Computed values

Within DFT-HSE06, B on Si's site with added H near the interface of SiO2 on the polar faces of 4H-SiC (3.7 Å into the 4H-SiC from interface 1, the Si face, (0001), of 4H-SiC against SiO2) (remark: one site in one model; not checked against measurements) is found to have a binding energy (positive if bound) relative to interstitial H 7.0 Å into the 4H-SiC (Fermi level at the VBM of 4H-SiC) of 2.31 eV, a binding energy (positive if bound) relative to interstitial H 7.0 Å into the 4H-SiC (Fermi level at mid-gap of 4H-SiC) of 2.68 eV and a binding energy (positive if bound) relative to interstitial H 7.0 Å into the 4H-SiC (Fermi level at the CBM of 4H-SiC) of 0.00 eV.